tetragonal Mn5Nb4V (P4/mmm) was studied in DFT-r2SCAN, where its density equals 8.08 g/cm³. Within DFT-r2SCAN, trigonal O9Sc2Sr3Te (P-3m1) is found to have a density of 5.24 g/cm³. Within DFT-r2SCAN, orthorhombic Mg2PPd6 (Immm) (remark: elastically unstable) is found to have a density of 8.30 g/cm³. Within DFT-r2SCAN, tetragonal CaGa2IrRu (P4/nmm) is found to have a density of 8.69 g/cm³. Within DFT-r2SCAN, tetragonal F6In3Sc (I4/m) is found to have a density of 4.53 g/cm³. Within DFT-r2SCAN, orthorhombic As3P (Cmcm) is found to have a density of 5.08 g/cm³. Within r²SCAN+rVV10, triclinic C15H13N3 (P-1) is found to have a density of 1.35 g/cm³. Within r²SCAN+U, orthorhombic Cr2O7Zr (Pnnm) is found to have a density of 2.79 g/cm³.